First-principles data

[r2SCAN] CsMn(CN)₃ (Fm-3m): net magnetization = 0.092 T, spin polarization at the Fermi level = -100 %
[r2SCAN+rVV10] CsScThSe₅ (Cmcm): E_above_hull = 0.0 meV atom⁻¹, cohesive energy per atom = 4.87 eV/atom, ρ_calc = 5.66 g/cc, heat of formation with spin-orbit effects included = -1.760 eV/atom
[r2SCAN] MgAg₂Zn₃ (C2/m): principal component of the electric field gradient at the magnesium site = 0.47 ×10²¹ V/m², asymmetry parameter η of the Mg EFG tensor = 0.48, magnitude of CQ(Mg) = 2.25 MHz, highest nuclear quadrupole resonance frequency of magnesium = 0.649 MHz
[r2SCAN+rVV10] InGaF₄ (C2/c): effective mass of electrons = 0.59 mₑ